formula & space group & case & functional & remark & result \\
\hline
ruthenium (Ru) & Fm-3m & strained along the (100) plane normal, no lateral cell relaxation & DFT (r2SCAN) & run without spin, though a magnetic state lies lower at the highest stress & true tensile stress at 1.2% strain 5.79 GPa; true tensile stress at 3% strain 13.6 GPa; true tensile stress at 6% strain 25.2 GPa \\
clean aluminum (111) surface & - & ordered monolayer of the alkyne C6H10 (R-C≡CH → RCC* + ½ H2, R = butyl), packing density 4.84 molecules/nm², 1 per supercell & rev-vdW-DF2 & not checked against measurements; a thicker slab binds a little more weakly & energy of reaction per attached molecule starting from the unfunctionalised substrate and the gas (negative if downhill) -0.76 eV; areal reaction energy ΔE/A (uncoated surface and gas as reference, ΔE < 0 favorable) -3.7 eV/nm² \\